First-principles data

tantalum platinum silicide TaPtSi (F-43m, #216)
functional: DFT-PBEsol
lowest zone-center optical phonon frequency (negative if imaginary): 170.1 1/cm

Mg-La-Zr compound Mg3LaZr2 (P4/mmm, #123)
functional: SevenNet-l3i5 (machine-learned potential)
lowest zone-center optical phonon frequency (negative if imaginary): 46.30 1/cm

Ru2CoNi4 (Imm2)
functional: MACE-MPA-0 (machine-learned potential)
lowest zone-center optical phonon frequency (negative if imaginary): 84.70 1/cm

Ni-Al compound Ni8Al (I4/mmm, #139)
functional: MACE-MPA-0 (machine-learned potential)
lowest zone-center optical phonon frequency (negative if imaginary): 162.3 1/cm

W2IrCo2Si4 (P3m1)
functional: DFT-PBEsol
lowest zone-center optical phonon frequency (negative if imaginary): 76.59 1/cm

C20H8Cl4N2 (P21/c)
functional: r²SCAN+D3(BJ)
lowest zone-center optical phonon frequency (negative if imaginary): 27.47 1/cm

Sr-Pb-Bi compound SrPbBi2 (P4/mmm, #123)
functional: PET-OMAD-S (machine-learned potential)
lowest zone-center optical phonon frequency (negative if imaginary): 43.30 1/cm

SnAg2STe2 (P3m1, #156)
functional: MACE-MPA-0 (machine-learned potential)
lowest zone-center optical phonon frequency (negative if imaginary): 14.53 1/cm

CoAg2GeSe4 (Pmn2_1, #31)
functional: SevenNet-0 (machine-learned potential)
remark: not the ground state
lowest zone-center optical phonon frequency (negative if imaginary): 32.87 1/cm

Ag3AsSe4 (P-43m, #215)
functional: PET-MAD-S 1.6 (machine-learned potential)
lowest zone-center optical phonon frequency (negative if imaginary): 21.39 1/cm

Zn3CdSe3Te (R3m, #160)
functional: MACE-MPA-0 (machine-learned potential)
lowest zone-center optical phonon frequency (negative if imaginary): 32.06 1/cm

montroydite (mercury oxide), +1.5% uniaxial strain parallel to [100]
functional: PET-OMat-S+D3(BJ) (machine-learned potential)
lowest zone-center optical phonon frequency (negative if imaginary): 40.47 1/cm

VCu3 (Pmmn)
functional: DFT-HSE06
lowest zone-center optical phonon frequency (negative if imaginary): 87.88 1/cm

Pt-Ru-Cu-Al compound PtRuCu2Al6 (P3m1, #156)
functional: MACE-MPA-0 (machine-learned potential)
lowest zone-center optical phonon frequency (negative if imaginary): 70.79 1/cm

C2H6N10S2 (P-1, #2), under 4.5 GPa pressure
functional: HSE06+D3(BJ)
remark: doubtful: the cell isn't fully relaxed
lowest zone-center optical phonon frequency (negative if imaginary): 116.6 1/cm

Sn5SiN8 (R-3m)
functional: PET-OMat-S (machine-learned potential)
lowest zone-center optical phonon frequency (negative if imaginary): 101.5 1/cm